With RPBE-D3//r²SCAN+rVV10, we obtain for HCOOH adsorbed on bare α-quartz SiO2(0001), closed by siloxane bridges (coverage 0.70 per nm², intact) (remark: not checked against measurements) a binding energy to the surface (negative if bound) of -0.32 eV. Calculations on SiHCl$_3$ on am-Al$_2$O$_3$ with a surface OH concentration of 7.2×10¹⁴ cm⁻² (adsorbed as the whole molecule, 0.90 per square nanometre) with HSE06-D3//r²SCAN+rVV10 (remark: not checked against measurements; one small patch, and a learned potential made the glass; the surface is metastable, as it has a lower form; at best metastable, as a reacted form is lower in r2SCAN+rVV10; a bond of the surface opens) yield a binding energy to the surface (negative if bound) of -1.19 eV.